DFT results

Task: estimate the r2SCAN+rVV10 result for Sr3BiTe4 [I4/mmm].
Answer: states at the Fermi level per eV per atom of its element (Sr 4d) 0.005, states at the Fermi level per eV per atom of its element (Bi 6s) 0.008, states at the Fermi level per eV per atom of its element (Bi 6p) 0.54, states at the Fermi level per eV per atom of its element (Te 5s) 0.008 and states at the Fermi level per eV per atom of its element (Te 5p) 0.044

Task: estimate the r²SCAN result for BaMgGa2Al [I-4m2].
Answer: states at the Fermi level per eV per atom of its element (Ba 5d) 0.48, states at the Fermi level per eV per atom of its element (Ga 4s) 0.022, states at the Fermi level per eV per atom of its element (Ga 4p) 0.42 and states at the Fermi level per eV per atom of its element (Al 3p) 0.18

Task: estimate the r²SCAN result for Sc2HfGe2 [P4/mbm].
Answer: states at the Fermi level per eV per atom of its element (Sc 3d) 0.77, states at the Fermi level per eV per atom of its element (Hf 5d) 1.65, states at the Fermi level per eV per atom of its element (Ge 4s) 0.015 and states at the Fermi level per eV per atom of its element (Ge 4p) 0.29

Task: estimate the r²SCAN result for Ti2VCo [P4/mmm].
Answer: states at the Fermi level per eV per atom of its element (Ti 3d) 0.96, states at the Fermi level per eV per atom of its element (V 3d) 0.80 and states at the Fermi level per eV per atom of its element (Co 3d) 0.31

Task: estimate the r²SCAN result for Sc8RhPt2 [C2/m].
Answer: states at the Fermi level per eV per atom of its element (Sc 3d) 0.78, states at the Fermi level per eV per atom of its element (Pt 5d) 0.12 and states at the Fermi level per eV per atom of its element (Rh 4d) 0.14

Task: estimate the r²SCAN result for UCoP2 [P4/nmm].
Answer: states at the Fermi level per eV per atom of its element (U 6d) 0.17, states at the Fermi level per eV per atom of its element (U 5f) 1.64, states at the Fermi level per eV per atom of its element (Co 3d) 0.29 and states at the Fermi level per eV per atom of its element (P 3p) 0.11

Task: estimate the r²SCAN result for Ti2Pd [Cmcm].
Answer: states at the Fermi level per eV per atom of its element (Ti 3d) 0.97 and states at the Fermi level per eV per atom of its element (Pd 4d) 0.18

Q: What does r²SCAN give for PdSbF6 [Fm-3m]?
A: The states at the Fermi level per eV per atom of its element (Pd 4d) is 0.75, the states at the Fermi level per eV per atom of its element (Sb 5s) is 0.10, the states at the Fermi level per eV per atom of its element (Sb 5p) is 0.014 and the states at the Fermi level per eV per atom of its element (F 2p) is 0.021.

Task: estimate the r2SCAN+U result for CsNi2F6 [Fd-3m].
Answer: states at the Fermi level per eV per atom of its element (Ni 3d) 0.31 and states at the Fermi level per eV per atom of its element (F 2p) 0.13

Q: What does r2SCAN+rVV10 give for Ba4Zn3Bi8 [P-4m2]?
A: The states at the Fermi level per eV per atom of its element (Ba 5d) is 0.41, the states at the Fermi level per eV per atom of its element (Zn 3d) is 0.009, the states at the Fermi level per eV per atom of its element (Bi 6s) is 0.016 and the states at the Fermi level per eV per atom of its element (Bi 6p) is 0.58.

Task: estimate the r2SCAN+U+rVV10 result for CsZn2MnI8 [R-3].
Answer: states at the Fermi level per eV per atom of its element (Zn 3d) 0.044, states at the Fermi level per eV per atom of its element (Mn 3d) 0.26 and states at the Fermi level per eV per atom of its element (I 5p) 1.17

Q: What does r²SCAN give for Mg2Rh2Zn3 [C2/m]?
A: The states at the Fermi level per eV per atom of its element (Rh 4d) is 0.31 and the states at the Fermi level per eV per atom of its element (Zn 3d) is 0.007.

Q: What does r²SCAN give for LaMn4Al8 [I4/mmm]?
A: The states at the Fermi level per eV per atom of its element (La 5d) is 0.31, the states at the Fermi level per eV per atom of its element (La 4f) is 0.082, the states at the Fermi level per eV per atom of its element (Mn 3d) is 0.54 and the states at the Fermi level per eV per atom of its element (Al 3p) is 0.16.

Q: What does r²SCAN give for LaRh5 [Imma]?
A: The states at the Fermi level per eV per atom of its element (La 5d) is 0.27, the states at the Fermi level per eV per atom of its element (La 4f) is 0.077 and the states at the Fermi level per eV per atom of its element (Rh 4d) is 1.22.

Q: What does r²SCAN give for Ni6AlGe [P4/mmm]?
A: The states at the Fermi level per eV per atom of its element (Ni 3d) is 0.73, the states at the Fermi level per eV per atom of its element (Al 3p) is 0.17, the states at the Fermi level per eV per atom of its element (Ge 4s) is 0.031 and the states at the Fermi level per eV per atom of its element (Ge 4p) is 0.22.

Q: What does r²SCAN give for YMg4 [I4/m]?
A: The states at the Fermi level per eV per atom of its element (Y 4d) is 1.51.

Task: estimate the r2SCAN+rVV10 result for Tl3YSn2Se6 [C2/m].
Answer: states at the Fermi level per eV per atom of its element (Tl 6s) 0.070, states at the Fermi level per eV per atom of its element (Tl 6p) 0.21, states at the Fermi level per eV per atom of its element (Y 4d) 0.58, states at the Fermi level per eV per atom of its element (Sn 5s) 0.79, states at the Fermi level per eV per atom of its element (Sn 5p) 0.032 and states at the Fermi level per eV per atom of its element (Se 4p) 0.46

Q: What does r²SCAN give for ScRe2O6 [P2_1/c]?
A: The states at the Fermi level per eV per atom of its element (Sc 3d) is 0.053, the states at the Fermi level per eV per atom of its element (Re 5d) is 1.03 and the states at the Fermi level per eV per atom of its element (O 2p) is 0.13.

Q: What does r²SCAN give for Cu2GaSeS2 [Cc]?
A: The states at the Fermi level per eV per atom of its element (Cu 3d) is 0.63, the states at the Fermi level per eV per atom of its element (Ga 4s) is 0.008, the states at the Fermi level per eV per atom of its element (Ga 4p) is 0.040, the states at the Fermi level per eV per atom of its element (Se 4p) is 0.34 and the states at the Fermi level per eV per atom of its element (S 3p) is 0.58.

Task: estimate the r²SCAN result for Ca2PtCu3Sn4 [P-4m2].
Answer: states at the Fermi level per eV per atom of its element (Ca 3d) 0.36, states at the Fermi level per eV per atom of its element (Pt 5d) 0.37, states at the Fermi level per eV per atom of its element (Cu 3d) 0.11, states at the Fermi level per eV per atom of its element (Sn 5s) 0.074 and states at the Fermi level per eV per atom of its element (Sn 5p) 0.49

Task: estimate the r2SCAN+U result for SrLa3Co2Ti2O12 [C222].
Answer: states at the Fermi level per eV per atom of its element (Sr 4d) 0.009, states at the Fermi level per eV per atom of its element (La 5d) 0.017, states at the Fermi level per eV per atom of its element (La 4f) 0.010, states at the Fermi level per eV per atom of its element (Co 3d) 1.79, states at the Fermi level per eV per atom of its element (Ti 3d) 0.031 and states at the Fermi level per eV per atom of its element (O 2p) 0.099

Task: estimate the r²SCAN result for CaSc4 [I4/mmm].
Answer: states at the Fermi level per eV per atom of its element (Sc 3d) 0.44 and states at the Fermi level per eV per atom of its element (Ca 3d) 0.24

Q: What does r²SCAN give for PdPtCu4 [F-43m]?
A: The states at the Fermi level per eV per atom of its element (Pd 4d) is 0.29, the states at the Fermi level per eV per atom of its element (Pt 5d) is 0.34 and the states at the Fermi level per eV per atom of its element (Cu 3d) is 0.095.

Q: What does r²SCAN give for MgHfPt2 [Fm-3m]?
A: The states at the Fermi level per eV per atom of its element (Hf 5d) is 0.67 and the states at the Fermi level per eV per atom of its element (Pt 5d) is 0.28.

Q: What does r²SCAN give for La2BC2 [I4/mmm]?
A: The states at the Fermi level per eV per atom of its element (La 5d) is 0.44, the states at the Fermi level per eV per atom of its element (La 4f) is 0.078, the states at the Fermi level per eV per atom of its element (B 2p) is 0.12 and the states at the Fermi level per eV per atom of its element (C 2p) is 0.10.

Task: estimate the r²SCAN result for Sc3AgC [I4/mcm].
Answer: states at the Fermi level per eV per atom of its element (Sc 3d) 1.21, states at the Fermi level per eV per atom of its element (Ag 4d) 0.059 and states at the Fermi level per eV per atom of its element (C 2p) 0.13

Task: estimate the r2SCAN+rVV10 result for Ca2FeCoB2 [P-4m2].
Answer: states at the Fermi level per eV per atom of its element (Ca 3d) 0.36, states at the Fermi level per eV per atom of its element (Fe 3d) 1.38, states at the Fermi level per eV per atom of its element (Co 3d) 0.60 and states at the Fermi level per eV per atom of its element (B 2p) 0.16

Q: What does r²SCAN give for La2ScNiRh2Sn3 [Amm2]?
A: The states at the Fermi level per eV per atom of its element (Sn 5p) is 0.45.

Task: estimate the r²SCAN result for TaNb6Ru [I4/mmm].
Answer: states at the Fermi level per eV per atom of its element (Ta 5d) 0.91, states at the Fermi level per eV per atom of its element (Nb 4d) 0.68 and states at the Fermi level per eV per atom of its element (Ru 4d) 0.32

Q: What does r²SCAN give for NbNi6Cu [P-6m2]?
A: The states at the Fermi level per eV per atom of its element (Nb 4d) is 0.22, the states at the Fermi level per eV per atom of its element (Ni 3d) is 0.69 and the states at the Fermi level per eV per atom of its element (Cu 3d) is 0.19.

Task: estimate the r²SCAN result for PdCuAu6 [P4/mmm].
Answer: states at the Fermi level per eV per atom of its element (Pd 4d) 0.24, states at the Fermi level per eV per atom of its element (Cu 3d) 0.067 and states at the Fermi level per eV per atom of its element (Au 5d) 0.11

Task: estimate the r²SCAN result for Sc4Zn3Si [R-3m].
Answer: states at the Fermi level per eV per atom of its element (Sc 3d) 1.08, states at the Fermi level per eV per atom of its element (Zn 3d) 0.019 and states at the Fermi level per eV per atom of its element (Si 3p) 0.055